DFT (r2SCAN) predicts that Sr6In5Sn intermetallic (Cmmm, no. 65) has a 450 nm reflectance of 59 %, a 550 nm reflectance of 51 %, a 633 nm reflectance of 64 % and a 650 nm reflectance of 65 %.

DFT (r2SCAN) gives Ti6PtC4 (titanium platinum carbide) (Cmcm, no. 63) a 450 nm reflectance of 48 %, a 550 nm reflectance of 47 %, a 633 nm reflectance of 45 % and a 650 nm reflectance of 45 %.

DFT (r2SCAN) predicts that SrCo2In9 intermetallic (P6/mmm, no. 191) has a 450 nm reflectance of 65 %, a 550 nm reflectance of 60 %, a 633 nm reflectance of 62 % and a 650 nm reflectance of 63 %.

DFT (r2SCAN) gives HfZr3As2P2 (P3m1, no. 156) a 450 nm reflectance of 43 %, a 550 nm reflectance of 48 %, a 633 nm reflectance of 48 % and a 650 nm reflectance of 49 %.

DFT (r2SCAN) predicts that Nb2OsB2 (niobium osmium boride) (P4/mnc, no. 128) has a 450 nm reflectance of 50 %, a 550 nm reflectance of 54 %, a 633 nm reflectance of 56 % and a 650 nm reflectance of 56 %.

DFT (r2SCAN) predicts that TiAgZn intermetallic (P4/nmm, no. 129) has a 450 nm reflectance of 53 %, a 550 nm reflectance of 64 %, a 633 nm reflectance of 64 % and a 650 nm reflectance of 64 %.

DFT (r2SCAN) predicts that ScMg2 (Cmcm) has a 450 nm reflectance of 57 %, a 550 nm reflectance of 58 %, a 633 nm reflectance of 59 % and a 650 nm reflectance of 59 %.

DFT (r2SCAN) predicts that Ba2RhCuGa6 (R-3m) has a 450 nm reflectance of 56 %, a 550 nm reflectance of 59 %, a 633 nm reflectance of 57 % and a 650 nm reflectance of 56 %.

DFT (r2SCAN) gives LaNi2Al2 (P4/nmm) a 450 nm reflectance of 51 %, a 550 nm reflectance of 56 %, a 633 nm reflectance of 61 % and a 650 nm reflectance of 60 %.

DFT (r2SCAN) gives Ca2Ag5Au4 intermetallic (Fmmm, no. 69) a 450 nm reflectance of 56 %, a 550 nm reflectance of 69 %, a 633 nm reflectance of 72 % and a 650 nm reflectance of 72 %.

DFT (r2SCAN) predicts that LaMg3Ga2 intermetallic (Immm, no. 71) has a 450 nm reflectance of 63 %, a 550 nm reflectance of 63 %, a 633 nm reflectance of 60 % and a 650 nm reflectance of 59 %.

DFT (r2SCAN) gives Y6Ir2Sn intermetallic (Immm, no. 71) a 450 nm reflectance of 47 %, a 550 nm reflectance of 51 %, a 633 nm reflectance of 52 % and a 650 nm reflectance of 52 %.